Computed values

TiNbSi [P31m, #157] by HISS → DOS within ~0.4 eV of E<sub>F</sub> 0.473 states/eV per atom
NbW<sub>2</sub>C<sub>3</sub> [P-6m2, #187] by N12 → DOS within ~0.4 eV of E<sub>F</sub> 0.383 states/eV per atom
ScPt<sub>5</sub>P [P4/mmm, #123], neutral scandium antisite on the platinum site (ScPt) (11-fold site), 28-atom supercell by hybrid DFT (HSE06) → DOS within ~0.4 eV of E<sub>F</sub> 0.229 states/eV per atom
kotulskite (PdTe), selenium dopant on a tellurium site (SeTe), on 1 of 16 sublattice sites by BEEF-vdW → DOS within ~0.4 eV of E<sub>F</sub> 0.567 states/eV per atom
Li<sub>2</sub>UN<sub>2</sub> [P-3m1, #164], neutral lithium antisite on the uranium site (LiU), 30-atom supercell by SCAN+rVV10 → DOS within ~0.4 eV of E<sub>F</sub> 0.529 states/eV per atom, spin polarization around the Fermi energy 86.97 %, net spin magnetic moment per cell 7 Bohr magnetons, maximum atom-resolved spin moment 1.930 Bohr magnetons
W<sub>7</sub>Mo<sub>5</sub> [Cmmm, #65], rhenium dopant on a tungsten site (ReW) (site 2 of 3), on 1 of 14 sublattice sites by DFT (r2SCAN) → DOS within ~0.4 eV of E<sub>F</sub> 0.543 states/eV per atom
TaNb<sub>6</sub>MoC<sub>4</sub> [P3m1, #156], neutral vacant carbon site (VC) (site 2 of 4), 48-atom supercell by HSE12s → DOS within ~0.4 eV of E<sub>F</sub> 0.362 states/eV per atom
CoNi<sub>2</sub>Sb [P4/mmm, #123], lead dopant on an antimony site (PbSb), on 1 of 8 sublattice sites by r²SCAN+SOC → DOS within ~0.4 eV of E<sub>F</sub> 0.871 states/eV per atom
MnIrCoAl [F-43m, #216], neutral vacant aluminum site (VAl), 32-atom supercell by DFT (r2SCAN) → DOS within ~0.4 eV of E<sub>F</sub> 0.737 states/eV per atom, spin polarization around the Fermi energy -0.77 %, net spin magnetic moment per cell 39.47 Bohr magnetons, maximum atom-resolved spin moment 3.569 Bohr magnetons
La<sub>2</sub>MoSTe<sub>4</sub> [Pm, #6] by HSE06+D3(BJ) → DOS within ~0.4 eV of E<sub>F</sub> 0.415 states/eV per atom
In<sub>4</sub>Ga<sub>2</sub>N<sub>5</sub>As [P1, #1], neutral native gallium interstitial (Ga<sub>i</sub>), 24-atom supercell by hybrid DFT (HSE06) (remark: doubtful: a label or description may not fit the structure that was computed) → DOS within ~0.4 eV of E<sub>F</sub> 0.119 states/eV per atom
SnPtGe [F-43m, #216], bismuth dopant on a germanium site (BiGe), on 1 of 8 sublattice sites by r²SCAN+SOC → DOS within ~0.4 eV of E<sub>F</sub> 0.397 states/eV per atom
La5Ir2Zn5 [C2/m] by DFT (r2SCAN) → DOS within ~0.4 eV of E<sub>F</sub> 0.812 states/eV per atom
YPt<sub>2</sub>Cu [P4/mmm, #123], neutral vacant copper site (VCu), 32-atom supercell by DFT (r2SCAN) → DOS within ~0.4 eV of E<sub>F</sub> 0.193 states/eV per atom
TaPd<sub>9</sub>Ga<sub>2</sub> [P4/mmm, #123] by hybrid DFT (HSE06) → DOS within ~0.4 eV of E<sub>F</sub> 0.260 states/eV per atom
Ba<sub>2</sub>Zn [I4/mmm, #139] by HISS → DOS within ~0.4 eV of E<sub>F</sub> 0.851 states/eV per atom